## Sn3Ge3Si2 (Pmm2, orthorhombic), substitutional C on the Si site (C_Si) (next to 2 Ge and 2 Sn), site fraction 1/8
r2SCAN meta-GGA results
length of lattice vector a: 4.144 Å
lattice constant b: 4.183 Å
c-axis lattice parameter: 11.85 Å
mean dopant-site bond length (CN = 4): 2.220 Å
volumetric strain based on volume per atom: -2.909 %

## Ir5GaAl4 (P4/mmm, tetragonal)
r2SCAN meta-GGA results
electronic DOS in a window of about ±0.4 eV centered on the Fermi energy: 0.356 states/eV per atom

## Zr2VTe6, neutral vacant Te site (Va_Te) (next to 2 V and 1 Zr) in a sheet, simulation box of 27 atoms
r2SCAN meta-GGA results
WF: 5.21 eV

## La5Sn2O12 (C2/m)
DFT (PBEsol) results
length of lattice vector a: 13.01 Å
lattice constant b: 6.182 Å
c-axis lattice parameter: 7.700 Å

## Zr2ZnAl(010) slab (Amm2, orthorhombic), 6.7 Å thin film
r2SCAN meta-GGA results
calculated bandgap: 0.00 eV

## trigonal silver fulminate (AgNCO), substitutional Hg on the Ag site (Hg_Ag), site fraction 1/6
HSE06 hybrid DFT results
substitution energy E_sub: 1.60 eV

## Ag8Au2Sn2Bi3Sb (Fmm2)
DFT (PBEsol) results
electronic DOS in a window of about ±0.4 eV centered on the Fermi energy: 0.348 states/eV per atom

## double perovskite strontium aluminum niobate, substitutional Ni on the Nb site (Ni_Nb), site fraction 1/4
DFT (PBEsol) results
substitution energy E_sub: 9.42 eV

## AlB4P3As2 (R3m, rhombohedral), neutral antisite Al on the B sublattice (Al_B) (site 4 of 4), 70-atom supercell, referenced to the pure elements
DFT (PBEsol) results
E_form: -0.12 eV

## CoNiGe(100) slab (Pmc2_1, orthorhombic), 9.4 Å thin film
HSE06 hybrid DFT results
remark: doubtful
WF: 4.65 eV

## baddeleyite-type titanium(IV) oxide, substitutional Mg on the Ti site (Mg_Ti), site fraction 1/8
r2SCAN meta-GGA results
net spin magnetic moment per cell: 1.978 μ_B
maximum spin magnetic moment on a single atom: 0.711 μ_B

## Mn6Co5Ga(010) slab (Cmmm, orthorhombic), 12.0 Å thin film
HSE06 hybrid DFT results
remark: doubtful: it includes the strain energy of another functional's geometry
γ_surf: 1.70 J m-2

## Mg5Zn4Al4 (P-1), neutral Zn-on-Mg antisite (4-fold site), 26-atom cell
HSE06 hybrid DFT results
electronic DOS in a window of about ±0.4 eV centered on the Fermi energy: 0.339 states/eV per atom

## γ-titanium monoaluminide (P4/mmm, tetragonal)
r2SCAN+SOC results
electronic DOS in a window of about ±0.4 eV centered on the Fermi energy: 0.824 states/eV per atom

## HfZr3NbN5 (Cm, monoclinic)
DFT (PBEsol) results
electronic DOS in a window of about ±0.4 eV centered on the Fermi energy: 0.329 states/eV per atom

## La2PTe(11-20) slab (R3m, rhombohedral), 12.7 Å thin film
r2SCAN+SOC results
remark: doubtful: it includes the strain energy of another functional's geometry
γ_surf: 0.97 J m-2

## CoNiCuSi (F-43m, cubic), substitutional Au on the Co site (Au_Co), site fraction 1/8
HSE06 hybrid DFT results
remark: doubtful: it includes the strain energy of another functional's geometry
substitution energy E_sub: 0.79 eV

## Ta4ZnGaC2(11-20) slab (P-6m2, hexagonal), 7.7 Å thin film
HISS+SOC results
calculated bandgap: 0.00 eV

## Pb2Bi2S5 (P-3m1, trigonal), atomically thin sheet, 1 layer thick
HSE12 results
calculated minimum direct band gap: 1.562 eV

## Hf5S6Se4 (C2/m, monoclinic), atomically thin sheet, 2-layer stack
rVV10 results
remark: doubtful
average electron effective mass: 0.53 mₑ

## CuSn2 (Pnma), (100) surface, 10.7 Å film
r2SCAN meta-GGA results
average nearest-neighbor distance: 2.653 Å
film thickness (nucleus to nucleus): 9.934 Å
smallest interatomic separation: 2.564 Å

## Ca3Mg2Cu2As4 (P-3m1, trigonal), substitutional Bi on the Ca site (Bi_Ca) (9-fold site), site fraction 1/9
HSE06 hybrid DFT results
calculated electronic gap between occupied and empty levels: 0.000 eV

## MgNi2Al(110) slab (Fm-3m, cubic), 4.1 Å thin film
BLYP results
remark: doubtful: it includes the strain energy of another functional's geometry
γ_surf: 0.76 J m-2

## CsAgPbF6 (P312), neutral F vacancy, 27-atom cell
HSE06 hybrid DFT results
calculated largest gap near E_F: 2.167 eV
calculated electronic gap between occupied and empty levels: 2.167 eV
net spin magnetic moment per cell: 1 μ_B
maximum spin magnetic moment on a single atom: 0.613 μ_B

## Mg2Sc2Zr, (001)-cut slab, ~11 Å thick, indexed on the ordered crystal's axes, outermost Mg replaced by Ag
DFT (PBEsol) results
average nearest-neighbor distance: 2.969 Å
vertical distance between the top and bottom atoms: 8.033 Å
minimum distance d_min from a substitution site to any atom in the rest of the slab: 2.923 Å

## Ga2S2Te (Cc, monoclinic)
DFT (PBEsol) results
average electron effective mass: 0.25 mₑ

## NbGeAs(100) slab (P4/nmm, tetragonal), 7.1 Å thin film
DFT (PBEsol) results
electronic DOS in a window of about ±0.2 eV centered on the Fermi energy: 0.648 states/eV per atom

## monoclinic diarsenic tritelluride, substitutional Be on the As site (Be_As) (6-fold site), 12.5% Be substitution
r2SCAN+rVV10 results
length of lattice vector a: 14.28 Å
lattice constant b: 4.009 Å
c-axis lattice parameter: 9.914 Å
mean dopant-site bond length (CN = 6): 2.842 Å
volumetric strain based on volume per atom: -3.060 %

## In2SnMoO8 (Cmmm), neutral Sn-on-In antisite, 24-atom cell
PBEsol+DMFT results
maximum long-time d-shell magnetic moment in the paramagnetic phase: 0.847 μ_B
largest unscreened (instantaneous) d-shell local moment: 1.658 μ_B

## RhPt3 (I4/mmm), (100) surface, 9.7 Å film
r2SCAN meta-GGA results
electronic DOS in a window of about ±0.2 eV centered on the Fermi energy: 1.749 states/eV per atom

## SrPO3F (P21/c)
HSE06 hybrid DFT results
calculated largest gap near E_F: 7.329 eV
calculated electronic gap between occupied and empty levels: 7.329 eV

## CaMnOS(100) slab (Cmc2_1, orthorhombic), 7.5 Å thin film
r2SCAN+rVV10 results
remark: not the ground state; doubtful: the cells may differ in a second way, such as a distortion that only some of them made, so their differences needn't come from the stated change
ionization potential (IP): 3.89 eV